Calculated properties

PBEsol predicts that an isolated sheet of Sc₂P₂SeS₃Te₂ has a mean distance to the nearest neighbour of 2.375 Å, a height between the outermost atoms of 6.502 Å, a lattice constant a of 7.613 Å and a lattice constant b of 13.49 Å.
PBEsol predicts that HfSi₅N₈ (No. 166) has a hole mass (harmonic mean over directions) of 0.607 m_e.
PBE predicts that B2 CoFe (No. 221) ([110] axis strained uniaxially by -2%) has a lowest optical phonon at the zone centre (negative if imaginary) of 236.0 cm⁻¹.
MACE-MPA-0 (machine-learned potential) predicts that Au₃Cu₃Sn₂ (No. 25) (remark: doubtful: it relaxed to a cell whose proportions differ from the given one's by over 8%) has a volume of 17.8 Å³/atom.
r²SCAN predicts that NaAgPdH₄ (No. 131) (remark: doubtful: it includes the strain energy of another functional's geometry) has an energy relative to the I-4m2 order of 1.568 meV/atom.
Experiment gives AgF (Fm-3m) a zone-centre TO phonon of 176 cm⁻¹ (low temperature). LDA gives rock-salt AgF (Fm-3m) (remark: without LO-TO splitting) a top optical phonon of 215 cm-1.
PBEsol predicts that Ag₂PbGeSe₄ (No. 40) has a volume of 24.2 Å³/atom.
r2SCAN+rVV10 gives Mg₂CeLa (No. 225) (-1% (001) biaxial strain) a density of states within about 0.2 eV of the Fermi level of 1.739 states/eV per atom, a mean Fermi velocity of 1.522 10⁵ m/s, a spin polarisation near the Fermi level of 46.35 % and a largest spin moment on one atom of 0.946 μB.
SevenNet-l3i5 (machine-learned potential) predicts that SnZnO₂ (No. 156) has a volume of 16.3 Å³/atom.
LDA predicts that zinc-blende GeC (under biaxial strain of +3% in the (001) plane, other dimensions fixed) has a mean electron mass of 0.34 m_e.
r²SCAN gives CaZn₃O₄ (No. 121) ([100] axis strained uniaxially by +0.5%) a volume of 13.1 Å³/atom.
MACE-MPA-0 (machine-learned potential) predicts that Zn5S4Se (R3m) has a lowest optical phonon at the zone centre (negative if imaginary) of 42.79 cm⁻¹.
PBEsol predicts that CrMoN₂ (No. 187) (remark: not the ground state) has an energy of formation of -0.45 eV/atom.
PBE predicts that TiNF (No. 216) (in the HfNF lattice) has a mean electronic relative permittivity of 11.20, a long-wavelength refractive index (mean over directions) of 3.347 and a birefringence (extraordinary less ordinary index) of 0.000.
WC predicts that Fe₃Co₅ (No. 25) has a density of states within about 0.2 eV of the Fermi level of 0.886 states/eV per atom, a spin polarisation near the Fermi level of -65.34 % and a largest spin moment on one atom of 2.744 μB.
r²SCAN predicts that ScGe₂TaO₆ (No. 38) has a volume of 13.4 Å³/atom.